Simulation summary

compound, system, functional, remark, result
cubic yttrium(III) oxide, "vacancy-calcium pair (V_O–Ca_Y), charge 0, spin 1/2, on the Y site with 6 O at a mean 2.28 Å, about C1 symmetry, nucleus: O with 4 Y at 2.22 to 2.36 Å, 2.22 Å from the atom with the most spin", r2SCAN on HSE06 geometries, -, e²qQ/h for ¹⁷O 0.90 MHz; net unpaired spin inside the atomic Voronoi polyhedron 0.048 electrons
diffusion of the interstitial N in bulk NiSi2, -, r²SCAN, this method missed its lab check, migration energy 0.41 eV